First-principles data

near-interface Hf-O bond (regular, non-defective) in the HfO₂/Si(001) stack, 1.7 Å into the amorphous HfO2 from interface 1, the upper (001) face of Si against HfO2, total charge 0, reaction: among the atoms of Hf-O + HF, a step that breaks Si-O, O-Hf, O-H and Hf-F and forms Si-F, O-H and O-Hf / r2SCAN + harmonic transition-state theory (remark: one path at one site in one model; a more direct path may be much lower; an end point may not be fully relaxed; only H's modes are counted; no tunnelling; not checked against measurements) / kinetic isotope effect on the forward rate, hydrogen over deuterium (at 125 °C): 1.2 / kinetic isotope effect on the forward rate, hydrogen over deuterium (at 400 °C): 1.2 / kinetic isotope effect on the reverse rate, hydrogen over deuterium (at 125 °C): 1.4 / kinetic isotope effect on the reverse rate, hydrogen over deuterium (at 400 °C): 1.4
a Si dangling bond (backed by one Ge, one O and one Si) near the interface of SiO2 on Si0.5Ge0.5(001) strained to Si, 0.7 Å into the Si0.5Ge0.5 from interface 2, total charge -1, reaction: Si-H + H in a bond of the channel → bare Si + H2 / r2SCAN + harmonic transition-state theory (remark: one path at one site in one model; the bonds that change differ from those named; only H's modes are counted, with one too many at the saddle; no tunnelling; the same calculation in HSE06 missed its lab check) / kinetic isotope effect on the forward rate, hydrogen over deuterium (at 125 °C): 1.8 / kinetic isotope effect on the forward rate, hydrogen over deuterium (at 400 °C): 1.3
an N dangling bond (backed by three Ga) near the interface of HfO2 on GaN(0001), 1.2 Å into the GaN from interface 2, the N face, (000-1), of GaN against HfO2, total charge 0, reaction: N-H → bare N + H on a nearby anion / r2SCAN + harmonic transition-state theory (remark: one path at one site in one model; only H's modes are counted; no tunnelling; not checked against measurements) / kinetic isotope effect on the forward rate, hydrogen over deuterium (at 125 °C): 4.2 / kinetic isotope effect on the forward rate, hydrogen over deuterium (at 400 °C): 2.4 / kinetic isotope effect on the reverse rate, hydrogen over deuterium (at 125 °C): 3.9 / kinetic isotope effect on the reverse rate, hydrogen over deuterium (at 400 °C): 2.5
regular O atom near the interface of Al2O3 on cation-terminated In0.5Ga0.5As(001), 0.8 Å into the amorphous Al2O3 from interface 2, the lower cation-terminated (001) face of In0.5Ga0.5As against Al2O3, total charge +1, reaction: H in a bond of the channel → H on the interface's O / r2SCAN + harmonic transition-state theory (remark: one path at one site in one model; the bonds that change differ from those named; only H's modes are counted; no tunnelling; not checked against measurements) / kinetic isotope effect on the forward rate, hydrogen over deuterium (at 125 °C): 2.3 / kinetic isotope effect on the forward rate, hydrogen over deuterium (at 400 °C): 1.8
trivalent Si center back-bonded to two Si atoms and one O atom near the Si(001)/HfSiO₄ interface, 0.7 Å into the Si from interface 1, the upper (001) face of Si against HfSiO4, total charge +1, reaction: Si-H + H in a bond of the channel → bare Si + H2 / r2SCAN + harmonic transition-state theory (remark: one path at one site in one model; the reactants have a lower arrangement; only H's modes are counted; no tunnelling; the same calculation in HSE06 missed its lab check) / kinetic isotope effect on the forward rate, hydrogen over deuterium (at 125 °C): 2.5 / kinetic isotope effect on the forward rate, hydrogen over deuterium (at 400 °C): 1.8
an O vacancy near the interface of amorphous ZrO2 on amorphous Al2O3, 0.9 Å into the amorphous Al2O3 from interface 1, total charge +2, reaction: H in the O vacancy + H on a nearby anion → the vacancy + H2 / r2SCAN + harmonic transition-state theory (remark: one path at one site in one model; only H's modes are counted; no tunnelling; not checked against measurements) / kinetic isotope effect on the forward rate, hydrogen over deuterium (at 125 °C): 4.0 / kinetic isotope effect on the forward rate, hydrogen over deuterium (at 400 °C): 2.4
regular Zn-O bond near the interface of an amorphous Al₂O₃ film on ZnO(112̄0), 0.1 Å into the ZnO from interface 1, total charge 0, reaction: Zn-O + H2 → Zn-H + H-O / r2SCAN + harmonic transition-state theory (remark: one path at one site in one model; the reactants have a lower arrangement; only H's modes are counted, with one too many at the saddle; no tunnelling; not checked against measurements) / kinetic isotope effect on the forward rate, hydrogen over deuterium (at 125 °C): 0.9 / kinetic isotope effect on the forward rate, hydrogen over deuterium (at 400 °C): 1.0